Computed values

crystal	symmetry	system	theory	remark	result
SrRhAuGa$_{2}$	P4/nmm, no. 129	(110) slab, 4.4 Å film	GGA-PBEsol	-	E$_{vac}$ − E$_{F}$ 3.88 eV
Cu$_{2}$CrSe$_{4}$	P$\bar{4}$2m, no. 111	-	rev-vdW-DF2	-	lowest Γ-point phonon frequency excluding acoustic modes (imaginary reported as negative) 68.19 cm-1
V$_{2}$WB$_{6}$	P6/mmm, no. 191	(10$\bar{1}$0) slab, 4.5 Å film	GGA-PBEsol	-	E$_{vac}$ − E$_{F}$ 5.51 eV
WC-type NbN	P-6m2	As substituting for Nb, 1 in 18	HSE06	-	substitution energy E$_{sub}$ 5.71 eV
Y$_{2}$ScInN$_{4}$	Pmm2, no. 25	neutral indium self-interstitial, 32-atom cell	r²SCAN	-	largest displacement magnitude among host-lattice atoms 1.680 Å
TiSiC$_{2}$	P$\bar{4}$m2, no. 115	neutral missing silicon atom, 32-atom cell	GGA-PBEsol	doubtful: the moment doesn't fit the electron count, so bands are partly filled on this k-mesh	net μ$_{spin}$ per cell 0.863 μ_B; largest local spin magnetic moment μ$_{spin}$ 0.085 μ_B
IrIn$_{3}$	P4$_{2}$/mnm, no. 136	-	vdW-DF-C09	-	near-Fermi-level density of states (DOS, window half-width ≈ 0.4 eV) 0.327 states/eV per atom
Cs$_{2}$K$_{2}$HgSb$_{2}$	R$\bar{3}$m, no. 166	-	GGA-PBEsol	-	c$_{13}$ 7.04 GPa; c$_{33}$ 30.88 GPa; c$_{44}$ 1.89 GPa; Poisson's ratio from the Hill-averaged bulk and shear moduli 0.341; longitudinal wave speed c$_{L}$ in a polycrystal 2.128 km/s; transverse elastic wave velocity in the polycrystal 1.046 km/s
IrBiSe	P2$_{1}$/c, no. 14	(001) slab, 9.5 Å film	LDA	doubtful: it includes the strain energy of another functional's geometry	E$_{surf}$ 0.90 J/m^2
Ta$_{4}$PtNi	P4/mcc, no. 124	(101) slab, 5.9 Å film	HSE06	doubtful: it includes the strain energy of another functional's geometry	E$_{surf}$ 2.86 J/m^2
PbSnSe2	P4/nmm	(100) surface, 6.5 Å film	HISS	doubtful: it includes the strain energy of another functional's geometry	E$_{surf}$ 0.39 J/m^2
Al$_{2}$Co$_{2}$Ni$_{2}$CuAg	Cmmm, no. 65	-	r²SCAN	-	magnetic moment per atom 0.26 μB per atom